r²SCAN+rVV10 predicts that Pbcn Mo2C(010) on Pnma BaSi2O5(100) has a shortest distance across of 2.21 Å and an interface dipole of 3.77 eV.
r²SCAN+rVV10 predicts that a film of cubic ZrC(100) on spinel ZnAl2S4(100) has a shortest distance across of 1.95 Å and an interface dipole of -0.76 eV.
r²SCAN+rVV10 gives a film of rock-salt NdTe(100) on cubic BP(100) a shortest distance across of 2.41 Å.
r²SCAN+rVV10 predicts that a film of orthorhombic W2C(010) on rhombohedral LaAlO3(0001) has a shortest distance across of 2.10 Å and an interface dipole of 2.14 eV.
r²SCAN+rVV10 gives Fm-3m Cu(111) on P3121 BeF2(10-10) a shortest distance across of 2.18 Å.
r²SCAN+rVV10 predicts that a film of monoclinic Ni3Sn4(001) on cubic GaN(100) has a shortest distance across of 1.96 Å.
r²SCAN+rVV10 predicts that a film of tetragonal TaP(001) on orthorhombic Ca2SiO4(100) has a shortest distance across of 3.03 Å and an interface dipole of 0.72 eV.
r²SCAN+rVV10 predicts that I41md NbAs(001) on C2/c SrGeO3(10-1) has a shortest distance across of 2.30 Å and an interface dipole of 0.43 eV.
r²SCAN+rVV10 predicts that Pbcn W2C(010) on Fm-3m Be2C(111) has a shortest distance across of 1.82 Å and an interface dipole of 1.30 eV.
r²SCAN+rVV10 gives a film of monoclinic ZrTe3(001) on SiO2(100) [I-42d] a shortest distance across of 3.45 Å and an interface dipole of 0.00 eV.
r²SCAN+rVV10 predicts that P3221 SiO2(10-10) on F-43m ZnS(110) has a shortest distance across of 1.88 Å.
r²SCAN+rVV10 predicts that a film of TaN(10-10) [P-62m] on orthorhombic AlInN2(100) [wurtzite (11-20)] has a shortest distance across of 2.20 Å and an interface dipole of 0.80 eV.
r²SCAN+rVV10 gives a film of rhombohedral Bi(01-12) on pyrochlore Ca2Ta2O7(100) a shortest distance across of 2.66 Å and an interface dipole of 0.02 eV.
r²SCAN+rVV10 gives a film of cubic BP(100) on layered antiperovskite Na4OI2(001) a shortest distance across of 3.12 Å and an interface dipole of 0.63 eV.
r²SCAN+rVV10 gives a film of tetragonal NbP(001) on cubic Cs2TeBr6(100) a shortest distance across of 3.41 Å and an interface dipole of 0.83 eV.
r²SCAN+rVV10 gives Pbcn W2C(010) on Pnma YAlO3(110) a shortest distance across of 2.01 Å and an interface dipole of 1.54 eV.
r²SCAN+rVV10 predicts that Fm-3m MnSe(100) on Fd-3m Si(100) has a shortest distance across of 2.46 Å.
r²SCAN+rVV10 gives a film of hexagonal Pd2Si(10-10) on fcc Th(111) a shortest distance across of 2.96 Å.
r²SCAN+rVV10 gives I41md NbAs(001) on Fm-3m LiF(100) a shortest distance across of 3.11 Å and an interface dipole of 0.08 eV.
r²SCAN+rVV10 predicts that a film of cubic CdSe(110) on zinc-blende ZnTe(110) has a shortest distance across of 2.45 Å and an interface dipole of 0.05 eV.
r²SCAN+rVV10 gives P-62m TaN(10-10) on P-3m1 SnSe2(0001) a shortest distance across of 2.43 Å and an interface dipole of -0.84 eV.
r²SCAN+rVV10 predicts that Fd-3m Si(110) on P3221 SiO2(10-10) has a shortest distance across of 1.66 Å.
r²SCAN+rVV10 gives Fm-3m Co(111) on F-43m BP(111)B a shortest distance across of 1.93 Å and an interface dipole of 0.56 eV.
r²SCAN+rVV10 gives a film of skutterudite CoSb3(110) on cubic SiC2N4(110) a shortest distance across of 1.86 Å.